Calculated properties

| Crystal | Space group | Case | measured | Method | Remark | Result |
|---|---|---|---|---|---|---|
| bismuth palladium telluride BiPdTe | P-3m1, no. 164 | - | - | GGA-PBEsol | - | logarithmic mean energy of the phonons that couple 7.2 meV; London penetration depth without defects 45 nm; coherence length without defects 590 nm; spread of the superconducting gap over the Fermi surface 63 %; product of λ and the phonons' mean square energy 60 meV² |
| lutetium tungsten oxide Lu2W3O12 | Pbcn, no. 60 | - | - | r²SCAN | - | net magnetic moment 0.00 μB/atom |
| ZrGeTe3Se | Cmc2_1, no. 36 | - | - | r²SCAN+rVV10 | - | density 5.94 g/cm³; energy above competing phases 6 meV/atom; cohesive energy 4.07 eV/atom |
| Zn2SeCl2 | I-4m2 | - | - | r²SCAN+rVV10 | - | net magnetic moment 0.00 μB/atom |
| molybdenum nitride MoN | P6_3/mmc, no. 194 | - | - | phonons alone in PBEsol, at 300 K | - | mean free path of electrons at 300 K 5.3 nm |
| cubic Ca3AsN | - | - | - | r²SCAN | - | static dielectric constant 31.4 |
| aluminum bromide AlBr3 | P2_1/c, no. 14 | - | - | HSE | - | calculated band gap 5.23 eV |
| intermetallic MnFe2Pd | Fm-3m, no. 225 | - | - | r²SCAN | - | spin polarisation of the current 55 %; lowest plasma frequency of any direction 5.82 eV; highest plasma frequency of any direction 5.82 eV; resistivity times mean free path 8.9 10⁻¹⁶ Ω m²; resistivity times mean free path, along the best axis 8.9 10⁻¹⁶ Ω m²; resistivity times mean free path, along the worst axis 8.9 10⁻¹⁶ Ω m² |
| cesium lead sulfide Cs2PbS3 | Cmcm, no. 63 | - | - | HSE | - | calculated band gap 1.29 eV |
| yttrium titanium vanadium oxide YTiVO6 | P2_1/c, no. 14 | - | - | r²SCAN | - | formation energy -3.23 eV/atom |
| KLaGeSe4 | P21 | - | - | r²SCAN | - | volume 30.5 Å³/atom |
| CuGa2Si2As5 | C2, no. 5 | - | - | r²SCAN | - | mean electron effective mass 0.18 m_e |
| CsPt2Se3 | R-3m | - | - | r²SCAN+rVV10 | - | volume 27.9 Å³/atom |
| AgSiF5 | I-4, no. 82 | - | - | HSE | - | calculated band gap 4.98 eV |
| sodium niobium sulfide NaNb3S6 | P-31m, no. 162 | - | - | r²SCAN | - | formation energy -1.31 eV/atom |
| nickel beryllium phosphide Ni2Be4P | P4/mmm, no. 123 | - | - | r²SCAN | - | formation energy -0.22 eV/atom |
| intermetallic Ca2Ir | I4/mcm, no. 140 | - | - | r²SCAN+rVV10 | - | share of sunlight that a flat surface absorbs 48 %; plasmonic quality −ε1/ε2 at 300 nm 0.09; ratio of the second-greatest to the greatest of the three principal plasma energies 0.64 |
| demicheleite-(Cl) (BiSCl) | - | - | band gap 1.89 eV (SbSI type) | HSE | - | calculated least direct gap 2.61 eV |
| zirconium tantalum carbide ZrTa5C3 | P31m, no. 157 | - | - | r²SCAN | - | width of the hyperbolic range of photon energy 0.00 eV; chroma C* 4; lightness L* 75; redness a* -1; yellowness b* 3; least plasma energy over polarisations 3.03 eV |
| intermetallic WIrPt | Pnma, no. 62 | - | - | r²SCAN | - | density 21.18 g/cm³; cohesive energy 7.21 eV/atom; states at Fermi level 0.457 per eV per atom |
| LiPdTl2 | Fm-3m | - | - | a calculation of the electrons' pair interaction (RPA screening on LDA's bands, with Morel-Anderson retardation) | - | Coulomb repulsion μ* for phonons of 25 meV 0.08 |
| intermetallic Tm3ScNi8Sn4 | P-6m2, no. 187 | - | - | r²SCAN, quasi-harmonic to first order | - | mean linear thermal expansion at 300 K by r2SCAN 11.7 10⁻⁶/K; mean linear thermal expansion from 300 to 1000 K by r2SCAN 12.1 10⁻⁶/K; mean Grüneisen parameter at 300 K by r2SCAN 1.71; thermal pressure coefficient at 300 K by r2SCAN 4.13 MPa/K |
| cuprite-type Ag2O | - | - | - | r²SCAN | - | net magnetic moment 0.00 μB/atom |
| indium gallium selenide InGaSe2 | R3m, no. 160 | - | - | an independent-particle absorption spectrum (r²SCAN, shifted to HSE06's gap) | - | photon energy at which absorption reaches 1 per μm 1.59 eV; electronic permittivity by independent particles 7.05; spread of the onset of absorption between polarisations 0.87 eV; calculated height of the onset of absorption above the band gap 0.19 eV |
| magnesium nickel nitride MgNiN | P4_2/mmc, no. 131 | - | - | a learned potential, quasi-harmonic to first order, on a structure that the potential relaxed and DFT didn't | - | mean linear thermal expansion at 300 K by a learned potential 8.8 10⁻⁶/K; mean linear thermal expansion from 300 to 1000 K by a learned potential 10.2 10⁻⁶/K; mean Grüneisen parameter at 300 K by a learned potential 1.04; thermal pressure coefficient at 300 K by a learned potential 2.90 MPa/K; thermal expansion along a at 300 K by a learned potential 4.8 10⁻⁶/K; thermal expansion along b at 300 K by a learned potential 4.8 10⁻⁶/K |
| sodium barium aluminum hydride NaBaAlH6 | F-43m, no. 216 | - | - | r²SCAN | - | highest vibration at Γ, without the longitudinal shift 1546 cm⁻¹; frequency of the strongest infrared line 802 cm⁻¹; share of the strongest infrared line in the strength of all 62 %; strength of the strongest infrared line 9066 km/mol per formula unit; strength per volume of all the infrared lines 127.72 km/mol per Å³ |
| sodium strontium phosphide NaSrP | P4/nmm, no. 129 | - | - | r²SCAN | without LO-TO splitting | highest zone-center phonon frequency 234 cm-1 |
| ReO3-type CaHfF6 | - | temperature: 300 | - | Boltzmann equation in r²SCAN | - | mean width of the phonons, as a share of their frequency, at 300 K by the Boltzmann equation in r2SCAN 25.0 % |
| ZrPt | Cmcm | wavelength: 633, thickness: 10 | - | PBEsol, from the optical spectrum | - | plasma energy of the free electrons 3.85 eV |
| intermetallic LiBaBi | Pnma, no. 62 | - | - | r²SCAN+rVV10 | - | volume 32.0 Å³/atom |
| sodium tin nitride NaSnN | P6_3mc, no. 186 | - | - | r²SCAN | - | calculated Kane energy of the transition across the least direct gap 2.66 eV; calculated height of the onset of absorption above the band gap 0.51 eV |
| MgGeO3 | R3c, no. 161 | - | MgGeO3 (ilmenite, R-3): density 4.97 g/cm³ | r²SCAN+rVV10 | - | density 5.13 g/cm³; energy above competing phases 67 meV/atom; cohesive energy 5.23 eV/atom |